SiH4 adsorbate on Ru(10-15) precovered with acetylacetonate (acac) at an areal density of 1.8 nm⁻², 1.69 nm² cell, acac: acetylacetonate | rev-vdW-DF2 (remark: an adsorbed state may be short-lived; it may split as it lands) | shortest adsorbate-to-substrate Si–Ru bond distance 2.37 Å | shortest adsorbate-to-substrate H–Ru bond distance 1.69 Å | longest Si–H bond in the adsorbed species 1.86 Å
Si3H8 adsorbed on Ru/Si-terminated CsCl-type RuSi(110) precovered with 6.2 CO per nm², slab cell with a surface area of 0.97 nm² | rev-vdW-DF2 (remark: it may split as it lands) | shortest adsorbate-to-substrate Si–Ru bond distance 2.49 Å | d_min(Si_ads-Si_surf) 2.79 Å | shortest adsorbate-to-substrate H–Ru bond distance 1.69 Å | longest Si–H bond in the adsorbed species 1.79 Å | longest Si–Si bond in the adsorbed species 2.36 Å